DFT results

Formula; Space group; System; Theory; Mean density of states in a window of roughly ±0.2 eV centred on EF [states/eV per atom]
tetragonal intermetallic GaSn2Bi; I-42d; -; DFT-r2SCAN; 0.082
orthorhombic intermetallic Sr2CaAu; Pnma; (010)-oriented surface, 5.2 Å thick; DFT-r2SCAN; 0.922